First-principles data

Sc8BiSb5 (I-4), Pb on the Sb site (site 1 of 2), substitution level 1/10 | AM05 (remark: doubtful: it includes the strain energy of another functional's geometry) | energy of substitution: 1.16 eV
Rh3Ga (Pmmn), (1 0 0) surface, 8.7-Å-thick slab | rev-vdW-DF2 (remark: doubtful: it includes the strain energy of another functional's geometry) | surface formation energy: 1.90 J m-2
Y6CSe3S2 (C2/m), (0 1 0) surface, 5.8-Å-thick slab | optB86b-vdW (remark: doubtful: it includes the strain energy of another functional's geometry) | surface formation energy: 1.15 J m-2
ZrPtSi (P63mc), neutral Si vacancy, supercell size: 36 atoms, reference: pure elements | DFT (PBEsol) | formation enthalpy: 3.18 eV
cubic barium fluoride, (1 1 0) surface, 8.7-Å-thick slab | HISS+SOC | electron affinity (EA): 0.50 eV
Sc5GeTe5 (C2/m) | PET-MAD-S 1.6 (machine-learned potential) | mean atomic volume: 26.8 Å3/atom
ScCu4P2 (R-3m) | MACE-MPA-0 (machine-learned potential) | C44: 35.56 GPa | Poisson's ratio (Hill): 0.405 | polycrystalline longitudinal sound velocity: 4.833 km/s | transverse acoustic velocity v_T in polycrystalline form: 1.931 km/s | Debye temperature from elastic constants: 271.2 K
IrAsTe (P21/c), (0 1 0) surface, 12.3-Å-thick slab | r2SCAN meta-GGA | valence band maximum below the vacuum level: 4.92 eV
MnCo3 (I4/mmm), (100) surface, 6.9 Å film | HSE06 hybrid DFT | magnetic moment: 2.38 μB per atom
YAlSi (P-62m) | HSE06 hybrid DFT | calculated band gap E_g: 0.00 eV
Ga4AlP3As2 (R3m), (11-20) surface, 3.9 Å film | optB88-vdW | electron affinity (EA): 3.87 eV
Hf3TiS8 (R-3m) | DFT (PBEsol) | transverse acoustic velocity v_T in polycrystalline form: 2.384 km/s | Debye temperature from elastic constants: 283.5 K
Ca2GaAl (Cmcm), Zn substituting for Al, 1 in 8 | r2SCAN meta-GGA | lattice constant a: 9.258 Å | unit-cell edge length b: 7.657 Å | c-axis length: 5.530 Å | mean dopant–neighbour distance over the 4 closest atoms: 2.686 Å | volumetric strain based on volume per atom: -0.307 %
Y3WO7 (C2221), neutral O vacancy (site 2 of 5), 44 atoms per supercell | r2SCAN meta-GGA | DOS within ~0.4 eV of E_F: 0.027 states/eV per atom
MoPtNi4 (F-43m), Zn substituting for Ni, 1 in 16 | DFT-LDA (remark: doubtful: it includes the strain energy of another functional's geometry) | energy of substitution: 0.03 eV
RuCoNi (I4mm), (1 1 0) surface, 10.8-Å-thick slab | DFT-LDA (remark: doubtful) | magnetic moment: 0.57 μB per atom
YPtNi (P-62m), (10-10) surface, 11.7-Å-thick slab | DFT (PBEsol) | vacuum work function: 3.42 eV
Ni4Cu3Zn (I4/mmm), (1 0 0) surface, 7.9-Å-thick slab | HISS (remark: doubtful) | DOS within ~0.2 eV of E_F: 0.319 states/eV per atom
weberite-type calcium pyroantimonate | M06-2X | calculated maximum gap around the Fermi energy: 7.254 eV | calculated energy separation between the highest filled and lowest empty states: 7.254 eV; vs measured: band gap = 3.9 eV (weberite)
Ti3InN (Cmmm), neutral In-on-Ti antisite (15-fold site), 30-atom cell, from the pure elements | r2SCAN+SOC (remark: doubtful: it includes the strain energy of another functional's geometry) | formation enthalpy: 2.49 eV
Ag2ZnIn (I4/mmm), (1 0 0) surface, 4.1-Å-thick slab | GAM (remark: doubtful: it includes the strain energy of another functional's geometry) | surface formation energy: 0.68 J m-2
CoNi2Al2 (R-3m), (10-11) surface, 9.1-Å-thick slab | r2SCAN+rVV10 | DOS within ~0.2 eV of E_F: 0.685 states/eV per atom | spin polarization near the Fermi level: -35.04 % | maximum spin magnetic moment on a single atom: 1.309 μB
CaMg2CdTeSe3 (Immm) | HSE06 hybrid DFT | mean atomic volume: 24.3 Å3/atom
CaSeO4 (I41/a), neutral Se vacancy, 24-atom cell, from the pure elements | MS2 (remark: doubtful: it includes the strain energy of another functional's geometry) | formation enthalpy: 6.23 eV